crystal  space group  system  method  remark  result
quartz (silicon dioxide)  P3_221  carbon–carbon complex (CSi–CO), charge +1, spin 1/2, about C1 symmetry, nucleus: C with 2 O at 1.28 Å and 1 C at 1.45 Å, part of the defect, 1.45 Å from the atom with the most spin  DD-PBE0 on HSE06 geometries  -  ¹³C isotropic hyperfine parameter a_iso -21.9 MHz; axial component b of the carbon-13 hyperfine tensor (A∥ = a + 2b) 7.04 MHz; integrated spin magnetization in the atom's Voronoi volume 0.087 electrons
Ir(111), with a quarter layer of O in fcc hollows (2×2)  -  surface Ir atom (bonded to H and 9 Ir; 1.2 Å below the adsorbate-free surface's top heavy atom) beside reacted HCHO (split into CHO (on Ir and O) and H (on Ir)), coverage 0.98 per nm²  r2SCAN+rVV10  other products may be lower  Ir–H bond length 1.59 Å; shortest Ir–Ir bond 2.66 Å; longest Ir–Ir bond length 2.76 Å
clean Ru(0001)  -  reaction Hf(NEtMe)4 → C12H31HfN4* + H* (by C-H scission; Hf(NEtMe)4 = tetrakis(ethylmethylamido)hafnium) at a full inhibitor layer of butanal (bound by butanal → C4H7O* + ½ H2; 3.8 per nm²), less one molecule per cell,, 1.57 nm² surface unit cell  r2SCAN+rVV10  the inhibitors move aside, over an unknown barrier  reacting C-H distance at the transition state 1.47 Å; reacting H-Ru distance at the transition state 1.81 Å; reacting C-Ru distance at the transition state 3.14 Å
amorphous InGaZnO4 (cooled at 3 K/ps)  -  O atom (bonded to 1 In, 1 Ga and 2 Zn at 1.86 to 2.17 Å) (the lower in coupling of 2 such), defect-free, quenched sample 1  LAK on r2SCAN geometries  such values missed their lab check; a learned potential made the glass  NQCC C_Q for ¹⁷O 2.26 MHz
C on O's site with added F near the interface of amorphous Al2O3 on amorphous InGaZnO4  -  1.2 Å into the amorphous InGaZnO4 from interface 1  TASK  one site in one model; one charge is only metastable; the glass itself may hold the carrier; a nearby site is lower; a lower state of another sort isn't counted; includes a wider rearrangement of the stack; the same calculation in HSE06 missed its lab check  (+3/+2) charge transition level above the a-InGaZnO4 VBM 3.19 eV; (+3/+1) charge transition level above the a-InGaZnO4 VBM 2.63 eV
wurtzite Al0.75Y0.25N(0001) film sandwiched between Si-terminated CoSi2(111) electrodes under short-circuit conditions  -  8 cation planes thick, ordered alloy with zigzag chains of the rarer cation, fluorite-type CoSi2 strained to fit the film, abrupt single-domain model  LDA on r2SCAN+rVV10 geometries  the same calculation in r2SCAN+rVV10 missed its lab check; an electrode reconstructed; includes any change in the interface's bonding  ferroelectric modulation of the electron barrier height (polarisation away from minus towards the electrode) -0.49 eV
an As dangling bond (backed by two Ga) near the interface of Al2O3 on As-terminated GaAs(001)  -  0.7 Å into the GaAs from interface 1, the upper As-terminated (001) face of GaAs against Al2O3  r2SCAN  one site in one model; the same calculation in HSE06 failed its lab check on Si and SiC  U_eff = E(q+1) + E(q−1) − 2E(q) at q = 0 -0.27 eV
TiN(111) surface with a full O monolayer at bulk-continuation N sites, one in three O present as O-H  -  bis(cyclopentadienyl)ruthenium adsorbed, surface cell area 0.93 nm², p = 10 Pa  transition-state theory on r2SCAN+rVV10  not checked against measurements  log10(θ) at adsorption-desorption equilibrium for the intact molecule, 250 °C, reactions ignored -4.3
amorphous TiO2 surface with an OH density of 4.1 nm⁻²  -  TiCl4 adsorbed on a full inhibitor layer of butanethiol (bound by BuSH + OH* → C4H9S* + H2O; 2.7 per nm²), less one molecule per cell,, 1.46 nm² surface unit cell  rev-vdW-DF2//r2SCAN+rVV10  not checked against measurements; one patch of a glass that a learned potential made  molecular adsorption energy (negative if bound) -1.26 eV
L12 scandium trialuminide  Pm-3m  scandium-site nickel (NiSc)  r2SCAN  not checked against measurements  relaxation volume ΔV_rel -5.0 Å3; (dE_f/dε_∥)_min over orientations, (001) biaxial strain, tension positive 23 meV/%; largest (most positive or least negative) strain derivative of the formation energy among defect orientations, (001) biaxial tension 95 meV/%; lowest slope of formation energy vs. tensile strain among defect orientations, uniaxial stress along [100] -20 meV/%; strain sensitivity of the defect formation energy under [100] uniaxial tensile stress, signed maximum over orientations 39 meV/%
2×1-reconstructed Si(100) slab with both atoms of every dimer singly H-terminated  -  Cl atom (bonded to Ga; one of 3 alike) of intact adsorbed GaCl3, θ = 0.85 nm⁻²  r2SCAN on r2SCAN+rVV10 geometries  at best metastable, as a reacted form is lower  ground-state QTAIM charge of Cl -0.58 e; Bader charge of Cl with the core hole (hole charge included) 0.09 e; gain in QTAIM electron population of the adsorbate due to the core hole (exaggerates the charge transfer) 0.15; max–min spread in initial-state Cl 2p3/2 chemical shifts among like atoms 0.14 eV
Mo((CH3)3CN)2(N(CH3)2)2 adsorbed on Mo(110) precovered with 9.1 H per nm²  -  1.75 nm² surface supercell  RPBE//rev-vdW-DF2  the same calculation in rev-vdW-DF2 missed its lab check on clean surfaces  E_ads (negative if bound) 0.19 eV; change in adsorption energy relative to the clean surface (positive = weaker binding) 0.62 eV
wurtzite AlN with Yb on 8.33% of the cation sites  -  stress-free, one quasi-random Al44Yb4N48 cell  r2SCAN+rVV10  -  longitudinal sound velocity v33^D 9.43 km s⁻¹
Cl solute atom in the Σ7 (321)/[-111] symmetric tilt GB in face-centred cubic Rh  -  solute on the Rh site 1.8 Å away from the interface plane, boundary area of 0.81 nm² per solute atom  r2SCAN  this method missed its lab check  segregation energy ΔE_seg from a bulk Rh substitutional site (negative if bound) -0.92 eV
Ga-Zn-O in the amorphous phase (Ga:Zn at. ratio 5:1)  -  quenched sample no. 2, free of defects  HSE06 ΔSCF on r2SCAN geometries  such values missed their lab check; a learned potential made the glass  change in the site-averaged binding-energy spacing ΔEB(O 1s − Ga 2p) on going from crystalline β-Ga2O3 to the sample -0.05 eV; change in the mean O 1s − Zn 2p binding energy difference relative to crystalline ZnO 0.08 eV
a-Si:H (10% H, H12Si108 cell)  -  one Ne atom, at the bottleneck of one cell, 11-membered Si ring, centered 1.47 Å from the nearest atom of the unperturbed glass, shortest contact Ne–H 2.11 Å  r2SCAN+rVV10  not checked against measurements; a learned potential made the glass; the top is approximate, as no saddle converged  bottleneck energy of the easiest permeation path through the glass, relative to the permeant in vacuum 1.38 eV; diffusion barrier (highest point on the lowest-barrier path through the glass, relative to the lowest-energy site) 1.30 eV; permeation-barrier zero-point correction ΔE_ZPE 0.03 eV
hydroxylated α-Al2O3(0001) slab carrying 15.3 bridging OH groups per square nanometer of surface  -  surface O atom (bonded to 2 Al, and to Al of the adsorbate; accepting an H bond from O; level with the adsorbate-free surface's top heavy atom) beside the adsorbed product of the step O-H* + AlMe2(OiPr) → O-AlMe(OiPr)* + CH4, θ = 0.73 nm⁻²  r2SCAN on r2SCAN+rVV10 geometries  the product may have lower forms  ground-state QTAIM charge of O -1.65 e; Bader charge of O with the core hole (hole charge included) -0.93 e
polar o-phase (Pca21) Hf0.5Zr0.5O2 (110) film with 8 layers of metal ions and vacuum on both sides  -  polar axis along c, alternating Hf and Zr planes, 3 H2O adsorbed per 37 Å² surface cell on each side  r2SCAN on r2SCAN+rVV10 geometries  not checked against measurements; sensitive to the arrangement of H  unsigned vacuum potential jump ΔV_vac between opposite faces 0.01 eV
electron-induced dipolar dissociation of gaseous BiCl2 into Cl⁻ and BiCl⁺  -  -  ωB97M-V//ωB97X-D3(BJ)  not checked against measurements  reaction threshold energy from thermochemistry at 0 K 7.34 eV
the aqueous half-reaction [Sn(OH)5(H2O)]⁻ + 2 H⁺ + 2 e⁻ ⇌ [Sn(OH)3]⁻ + 3 H2O  -  -  r2SCAN-D4/SMD//B3LYP-D4 with 12 explicit outer waters  the method's mean absolute error on like measurements is 0.30 V  standard reduction potential E° versus the standard hydrogen electrode 0.00 V
gas-phase dissociative electron attachment e⁻ + AcOEt → OEt⁻ + CH3CO  -  parent molecule: ethyl acetate  PBE0-D3(BJ)//ωB97X-D3(BJ)  not checked against measurements  reaction threshold energy from thermochemistry at 0 K 2.61 eV
dissociative electron attachment to gas-phase TeF6 yielding TeF5⁻ + F  -  -  PBE0-D3(BJ)//ωB97X-D3(BJ)  not checked against measurements  reaction threshold energy from thermochemistry at 0 K -1.12 eV
beta-silicon nitride  -  silicon-site germanium (GeSi), net magnetization 1 μB (q = -1), 0 μB (q = -2)  DD-r2SCAN  one charge is never the lowest (negative U); it has rearranged away from the named sites  (−/2−) charge transition level above the VBM 4.44 eV; (−/2−) charge transition level below the CBM 2.52 eV
gas-phase reaction C6H5NH2 + cyclo[NHSiH2NHSiH2] → C6H5NHSiH2NHSiH2NH2  -  second reactant: a molecular model of a silazane ring of two Si; surface modeled: silicon nitride  ωB97M-V//ωB97X-D3(BJ)  not checked against measurements; a structure keeps a stray imaginary mode  ΔH_rxn at 298 K -102.4 kJ/mol; Gibbs free energy of reaction at 100 °C and 1 bar -43.6 kJ/mol; Gibbs free energy of reaction at 200 °C and 1 bar -26.8 kJ/mol; Gibbs free energy of reaction at 300 °C and 1 bar -10.1 kJ/mol; Gibbs free energy of reaction at 400 °C and 1 bar 6.6 kJ/mol